Simulation summary

HSE06 predicts that V_O defect in the interface region of a-Y₂O₃ on a-SiO₂ (site in the amorphous Y₂O₃ film, 2.7 Å off interface 1, CN = 4 (Y)) (remark: one site in one model; shallow levels aren't counted; the defect moves or rebonds away from this site; a lower structure may be missing) has a preferred charge state for a Fermi level at the valence band top of amorphous Y₂O₃ of 2 e and a stable charge state with the Fermi level at the conduction band minimum of a-Y₂O₃ of -2 e.